Computed values

Q: What does TASK give for interstitial H near the interface of orthorhombic HfO2(100) on amorphous SiO2 (1.0 Å into the amorphous SiO2 from interface 2, bonded to 1 O at charge +1, bonded to 1 Hf + 1 Si at charge -1) (remark: one site in one model; a metastable level in HSE06; the H stays a proton, with its electrons on the stack's own atoms; the same calculation in HSE06 missed its lab check)?
A: The ε(+1/0) above the valence band of orthorhombic-phase HfO2 is 5.19 eV and the ε(0/-1) above the valence band of orthorhombic-phase HfO2 is 2.98 eV.

Task: estimate the hybrid DFT (HSE06) result for an interface-adjacent O vacancy for o-HfO2(100) on a-Al2O3 (0.1 Å into the orthorhombic HfO2 from interface 2, at a site bonded to 1 Al + 2 Hf) (remark: one site in one model; includes a wider rearrangement of the stack; this method missed its lab check).
Answer: ε(0/-2) above the valence band of orthorhombic-phase HfO2 5.44 eV, depth of the (0/-2) trap level below the conduction band edge of orthorhombic HfO2 0.59 eV, thermodynamic transition level ε(0/-2) relative to the valence band maximum of amorphous Al2O3 4.95 eV and E_CBM(a-Al2O3) − ε(0/-2) 0.49 eV